Simulation summary

Within the study of doping limits (r²SCAN, against HSE06's band edges), CdZnP4 (P21/c) is found to have a p-type pinning level E$_{pin}$ − E$_{VBM}$ of -0.62 eV and an n-type Fermi-level pinning position below the conduction band edge of -0.34 eV. ordered K$_{0.5}$Na$_{0.5}$GaTi$_{2}$O$_{6}$(001) surface (P2$_{1}$/m) was studied in band alignment in G0W0 (on r²SCAN's bands), where its ionisation energy of the most stable surface (G₀W₀) equals 6.15 eV and its EA (G0W0, most stable surface) equals 0.78 eV. RaSiN2 (Cmce) was studied in r²SCAN+D4, where its incompressibility equals 99 GPa. Within r²SCAN+rVV10, ordered TlBr$_{0.25}$Cl$_{0.75}$(111) surface (Im-3m) is found to have a specific surface energy of 0.31 J/m².